{"formula": "BaCoO6Te", "sg": "C2", "xc": "r²SCAN+U", "barium phonon band centre [cm-1]": 94, "cobalt phonon band centre [cm-1]": 332, "tellurium phonon band centre [cm-1]": 245, "oxygen phonon band centre [cm-1]": 456}